Calculated properties

When a pair made of interstitial oxygen and interstitial oxygen in corundum (alumina) (charge -1, spin 1/2, about C1 symmetry, nucleus: O with 3 Al at 1.80 to 1.86 Å, 2.19 Å from the atom with the most spin) is calculated with hybrid DFT (HSE06) (remark: this charge is never the stable one), the ¹⁷O A-tensor eigenvalue of smallest magnitude is -4.88 MHz, the ¹⁷O A-tensor eigenvalue of intermediate magnitude is -5.03 MHz, the largest-magnitude principal value of the ¹⁷O hyperfine tensor is -34.1 MHz and the A_iso^core(¹⁷O) is 7.64 MHz.
We ran hybrid DFT (HSE06) on a pair made of aluminum substituting for silicon and a copper interstitial defect in quartz (silica) (P3221) (charge -1, spin 1/2, about C2 symmetry, nucleus: O with 2 Si at 1.61 to 1.62 Å, 3.36 Å from the atom with the most spin, mean of 2 alike) (remark: this charge is never the stable one) and found that its ¹⁷O A-tensor eigenvalue of smallest magnitude is -5.40 MHz, its ¹⁷O A-tensor eigenvalue of intermediate magnitude is -5.48 MHz, its largest-magnitude principal value of the ¹⁷O hyperfine tensor is -7.54 MHz and its A_iso^core(¹⁷O) is 0.26 MHz.
When a pair made of aluminum substituting for hafnium and nitrogen substituting for oxygen in m-hafnium oxide (charge +1, spin 1/2, on the O site with 3 Hf at a mean 2.08 Å, about C1 symmetry, nucleus: O with 3 Hf at 2.06 to 2.11 Å, 2.62 Å from the atom with the most spin) is calculated with hybrid DFT (HSE06) (remark: this charge is never the stable one), the ¹⁷O A-tensor eigenvalue of smallest magnitude is -3.09 MHz, the ¹⁷O A-tensor eigenvalue of intermediate magnitude is -3.39 MHz, the largest-magnitude principal value of the ¹⁷O hyperfine tensor is -11.7 MHz and the A_iso^core(¹⁷O) is 2.03 MHz.
When iridium substituting for gallium in IGZO (P2/m) (Ga and Zn ordered in rows, charge +1, spin 1/2, about Cs symmetry, nucleus: O with 1 Ir at 1.89 Å, 2 Zn at 2.05 to 2.07 Å and 1 Ga at 2.23 Å, 1.89 Å from the atom with the most spin) is calculated with hybrid DFT (HSE06), the ¹⁷O A-tensor eigenvalue of smallest magnitude is 6.16 MHz, the ¹⁷O A-tensor eigenvalue of intermediate magnitude is 13.9 MHz, the largest-magnitude principal value of the ¹⁷O hyperfine tensor is -53.9 MHz and the A_iso^core(¹⁷O) is 15.2 MHz.